First-principles data

With LAK, we obtain for AgLi3Cl4 (R3m, rhombohedral) (+2% biaxial strain in the (0001) plane, other dimensions held) a calculated band gap of 3.22 eV.
With PBEsol, we obtain for TiSnF6 (Fm-3m, cubic) a lowest optical phonon at the zone centre (negative if imaginary) of -25.68 cm⁻¹, a mean electronic relative permittivity of 2.809, a long-wavelength refractive index (mean over directions) of 1.676 and a birefringence (extraordinary less ordinary index) of 0.000.
Calculations on BaLiSeH (P4/nmm, tetragonal) with r²SCAN yield a lowest optical phonon at the zone centre (negative if imaginary) of -287.2 cm⁻¹, a mean electronic relative permittivity of 4.555, a long-wavelength refractive index (mean over directions) of 2.134 and a birefringence (extraordinary less ordinary index) of -0.073.
Calculations on AuSiAs (R3m, rhombohedral) with optB88-vdW yield a formation energy of -0.01 eV per atom.
Calculations on PdTa (P4/nmm, tetragonal) (-3% biaxial strain in the (001) plane) with HISS yield a lowest optical phonon at the zone centre (negative if imaginary) of 143.1 cm⁻¹.
With PBEsol, we obtain for SnCa3F2 (Cmcm, orthorhombic) a shear modulus (Hill average) of 27.09 GPa, a Young's modulus (Hill average) of 67.60 GPa, a Poisson's ratio (Hill average) of 0.248, a longitudinal speed of sound in a polycrystal of 4.852 km/s and a transverse speed of sound in a polycrystal of 2.809 km/s.
Calculations on NaBa2O3 (Immm, orthorhombic) with HSE06 yield a lowest optical phonon at the zone centre (negative if imaginary) of -295.6 cm⁻¹.
Calculations on ZnSnF6 (zinc hexafluorostannate) (R-3, rhombohedral) (-3% biaxial strain in the (0001) plane) with r²SCAN yield an energy relative to the unstrained cell of 2.408 meV/atom and a mean in-plane stress, positive in tension of -1.077 GPa.
Calculations on AlTlCu2SeS3 (P1, triclinic) with HSEsol yield a volume of 20.5 Å³ per atom.
With HSE06, we obtain for In2BiS (R-3m) (remark: doubtful: it relaxed to a cell whose proportions differ from the given one's by over 8%) an elastic Debye temperature of 141.1 K.
Calculations on Cd4PdSr (F-43m, cubic) with SevenNet-0 (machine-learned potential) (remark: without LO-TO splitting) yield a highest zone-center phonon of 192 cm⁻¹.
With r²SCAN, we obtain for AlCuCoHf (Pmm2, orthorhombic) (on the lattice of TiCoCuAl) a calculated band gap of 0.00 eV.
With MS-B86bl, we obtain for TlPd7 (I4/mmm, tetragonal) a density of states within about 0.2 eV of the Fermi level of 1.334 states/eV per atom.
With r²SCAN, we obtain for Al8Y3Ba (P3m1, trigonal) a density of 4.005 g/cm³, a mean distance to the nearest neighbour of 2.942 Å, a lattice constant a of 5.667 Å, a lattice constant c of 9.239 Å and a mean distance from the Y site to its 16 nearest neighbours of 3.342 Å.
With rMS-RPBEl, we obtain for Au2Cs3Cl (P4/mmm, tetragonal) a volume of 44.9 Å³ per atom.
With PBEsol+D3(BJ), we obtain for Lu3K3Se2S4 (C2/m, monoclinic) (remark: doubtful: it includes the strain energy of another functional's geometry) a formation energy of -1.86 eV per atom.